Crystal  Space group  Theory  D(E) averaged from about 0.2 eV below to about 0.2 eV above EF [states/eV per atom]
C2NNbTi2  Amm2  HSE06  0.597
AuBr3ClKRb  Pm  optB88-vdW  0.394